Compound & Symmetry & Method & Result \\
\hline
BaAu2In5 & C2/m & r2SCAN meta-GGA & barium 5d density of states at the Fermi energy per eV per barium atom 0.35; gold 5d density of states at the Fermi energy per eV per gold atom 0.086; indium 5s density of states at the Fermi energy per eV per indium atom 0.11; indium 5p density of states at the Fermi energy per eV per indium atom 0.28 \\
Ba₆AgSb₂I₃ & C2/m & HSE06 hybrid DFT & maximum absolute local magnetic moment on Ag (atomic-sphere integration) 0.13 Bohr magnetons \\